First-principles data

Calculations on the (101) face of NiCrGd₂Si₄ (#59) with r²SCAN yield a surface energy σ of 1.63 J/m^2.